Calculated properties

Formula  Symmetry  Case  Method  Mean in-plane tensile surface stress [N/m]
La4Bi2S9  Pnma, orthorhombic  (001) slab, outermost layer S, subsurface Bi  r²SCAN+rVV10  -0.4
La6Co13Sn  I4/mcm, tetragonal  (001) slab, outermost layer half a plane of Sn, subsurface 2 La  r²SCAN  -0.1
TmRhGe  Pnma  (001) surface, ending in Tm over Ge  r²SCAN  1.4
Mo3Pd2N  P4_132, cubic  (100) slab, outermost layer Mo, subsurface Pd  r²SCAN  1.7
LaScRh2Ga2  P-3m1  (10-10) surface, ending in half a plane of LaSc over RhGa  r²SCAN  1.2
MgAu2  Cmcm  (131) surface, ending in MgAu2 over MgAu2  r²SCAN  2.5
ordered Sr0.5Ca0.5Se  R-3m, rhombohedral  (10-14) slab, outermost layer SrCaSe2, subsurface SrCaSe2  r²SCAN+rVV10  0.9
Ni8GeSi7  P-1  (001) surface, ending in Ni4GeSi3 over Ni4Si4  r²SCAN  0.1
diniobium carbide  P-3m1, trigonal  (0001) slab, outermost layer Nb, subsurface C  r²SCAN  2.1
YMgCu2  P6_3/mmc, hexagonal  (10-10) slab, outermost layer half a plane of Mg, subsurface YCu2  r²SCAN  1.1
Co8Ge  I4/mmm, tetragonal  (100) slab, outermost layer half a plane of Co2Ge, subsurface Co  r²SCAN  2.6
ScTi4N5  Immm, orthorhombic  (011) slab, outermost layer half a plane of N, subsurface Ti, N, Ti, N and Sc  r²SCAN  0.4
Ni5Ga3  Cmmm  (221) surface, ending in NiGa over Ni3Ga  r²SCAN  3.7
LaNiSb  P6_3/mmc, hexagonal  (0001) slab, outermost layer half a plane of La, subsurface NiSb  r²SCAN  -0.1
ordered ZrAsTe0.5Se0.5  Imm2, orthorhombic  (010) slab, outermost layer As, subsurface Zr2TeSe  r²SCAN  0.9
α-lead dioxide  Pbcn, orthorhombic  (001) slab, outermost layer O, subsurface Pb  r²SCAN  1.7